With HSE06 on r2SCAN geometries, we obtain for substitutional Hf on the Si site at the 30° Shockley partial dislocation in silicon (Si) [Fd-3m, no. 227] (Burgers vector 1/6⟨112⟩, line along ⟨110⟩, glide plane (111), core structure: glide set, with its core atoms paired along the line, one defect per 15.4 Å of line) (remark: the same calculation in r2SCAN missed its lab check) a binding energy to the dislocation (positive if they attract, charge 0) of 1.09 eV.